At the HSE06+D3(BJ) level, monoclinic Pd3PtSe8 in C2/m shows a D(E) averaged from about 0.4 eV below to about 0.4 eV above EF of 0.249 states/eV per atom.
According to vdW-DF2, silicon-site germanium (Ge_{Si}) in cubic RhLaSi in P2_13 (1 in every 8 substituted) has a D(E) averaged from about 0.4 eV below to about 0.4 eV above EF of 0.482 states/eV per atom.
According to GGA-PBEsol, a neutral Ta vacancy (site 2 of 2) in ZrTa2MoS8 in Pmm2 (24-atom cell) (remark: doubtful: the cell, or its vacuum, may be too small for this result) has a D(E) averaged from about 0.4 eV below to about 0.4 eV above EF of 0.497 states/eV per atom, a cell spin magnetic moment of 0.000 Bohr magnetons and a maximum local spin moment of 0.000 Bohr magnetons.
According to HSE, gadolinium-site hafnium (Hf_{Gd}) in cubic Ir2Gd in Fd-3m (1 in every 8 substituted) has a D(E) averaged from about 0.4 eV below to about 0.4 eV above EF of 0.537 states/eV per atom, a degree of spin polarisation around EF of 8.02 %, a cell spin magnetic moment of 49.56 Bohr magnetons and a maximum local spin moment of 7.162 Bohr magnetons.
According to GGA-PBEsol, a neutral Pt vacancy in CaPdPtGe2 in I-4m2 (25-atom cell) has a D(E) averaged from about 0.4 eV below to about 0.4 eV above EF of 0.494 states/eV per atom.
At the GGA-PBEsol level, neutral boron on the carbon site (B_{C}) (site 2 of 2) in tetragonal YLaBC2 in I4mm (25-atom host supercell) shows a D(E) averaged from about 0.4 eV below to about 0.4 eV above EF of 0.295 states/eV per atom.
According to HSEsol, carbon-site silicon (Si_{C}) in tetragonal TaTiC2 in I4_1/amd (1 in every 16 substituted) has a D(E) averaged from about 0.4 eV below to about 0.4 eV above EF of 0.233 states/eV per atom.
According to DFT-LDA, Cd substituting for Mg (next to 4 Au, 4 Ir and 6 Mg) in Mg3IrAu2 in P4/mmm (1 in 12) has a D(E) averaged from about 0.4 eV below to about 0.4 eV above EF of 0.301 states/eV per atom.
According to HSE, a neutral interstitial nitrogen atom (N_{i}) in orthorhombic Al3Ag4 in Immm (35-atom host supercell) has a D(E) averaged from about 0.4 eV below to about 0.4 eV above EF of 0.232 states/eV per atom.
According to r²SCAN, gallium-site aluminum (Al_{Ga}) in tetragonal Ga2Cu2NiPdZr2 in P-4m2 (1 in every 8 substituted) has a D(E) averaged from about 0.4 eV below to about 0.4 eV above EF of 0.395 states/eV per atom.
According to WC, tetragonal NiSi2 in I4/mmm (with -0.75% equibiaxial strain applied parallel to (001)) has a D(E) averaged from about 0.4 eV below to about 0.4 eV above EF of 0.287 states/eV per atom.
According to r2SCAN+SOC, a neutral Si interstitial in Pt7ZnSi2 in I4/mmm (30-atom cell) has a D(E) averaged from about 0.4 eV below to about 0.4 eV above EF of 0.368 states/eV per atom.
At the r2SCAN+SOC level, Li substituting for Ga in MgLa2Ga2 in P4/mbm (1 in 12) shows a D(E) averaged from about 0.4 eV below to about 0.4 eV above EF of 0.948 states/eV per atom.
According to HSEsol, neutral bismuth on the titanium site (Bi_{Ti}) (site 2 of 2) in hexagonal Ti4GeC2Bi in P-6m2 (32-atom host supercell) has a D(E) averaged from about 0.4 eV below to about 0.4 eV above EF of 0.459 states/eV per atom.
At the r2SCAN+SOC level, neutral molybdenum on the copper site (Mo_{Cu}) (next to 9 Al and 3 W) in trigonal ordered W0.5Mo0.5CuAl4 in P312 (36-atom host supercell) shows a D(E) averaged from about 0.4 eV below to about 0.4 eV above EF of 0.444 states/eV per atom.
At the HSE level, tetragonal FeDySi in P4/nmm shows a D(E) averaged from about 0.4 eV below to about 0.4 eV above EF of 0.990 states/eV per atom, a degree of spin polarisation around EF of -75.95 % and a maximum local spin moment of 4.748 Bohr magnetons.
At the HSE level, a neutral vacancy on the barium sublattice (V_{Ba}) (4-fold site) in orthorhombic Ba5SbP2 in Fmmm (32-atom host supercell) shows a D(E) averaged from about 0.4 eV below to about 0.4 eV above EF of 0.321 states/eV per atom.
According to rVV10, sulfur-site bromine (Br_{S}) (site 5 of 5) in monoclinic ordered ZrS1.25Se0.25Te0.5 in Pm (1 in every 15 substituted) has a D(E) averaged from about 0.4 eV below to about 0.4 eV above EF of 0.320 states/eV per atom.
At the HSE12s level, silver-site gold (Au_{Ag}) in orthorhombic Cu4AgTi3 in Pmm2 (1 in every 4 substituted) shows a D(E) averaged from about 0.4 eV below to about 0.4 eV above EF of 0.587 states/eV per atom.
At the GGA-PBEsol level, Sb substituting for Si (site 1 of 2) in Ba2NiSi3 in P-62m (1 in 18) shows a D(E) averaged from about 0.4 eV below to about 0.4 eV above EF of 0.381 states/eV per atom.
According to GGA-PBEsol, rhombohedral ordered Ge3.5Si2.5C in R3m has a D(E) averaged from about 0.4 eV below to about 0.4 eV above EF of 0.127 states/eV per atom, a polycrystalline shear modulus in the Voigt-Reuss-Hill approximation of 54.80 GPa, a Hill-averaged Young's modulus of 136.6 GPa, a C11 of 153.1 GPa, a C12 of 54.39 GPa and a C13 of 45.51 GPa.
According to GGA-PBEsol, a neutral vacancy on the nitrogen sublattice (V_{N}) (next to 6 Mo) in monoclinic Mo6Ti2CN3 in C2 (36-atom host supercell) has a D(E) averaged from about 0.4 eV below to about 0.4 eV above EF of 0.536 states/eV per atom.
At the SG4 level, neutral ruthenium on the boron site (Ru_{B}) in cubic Ru3TaB in Pm-3m (40-atom host supercell) shows a D(E) averaged from about 0.4 eV below to about 0.4 eV above EF of 0.492 states/eV per atom.
At the HISS level, scandium-site lutetium (Lu_{Sc}) in tetragonal InHfSc2 in P4/mmm (1 in every 16 substituted) shows a D(E) averaged from about 0.4 eV below to about 0.4 eV above EF of 0.724 states/eV per atom.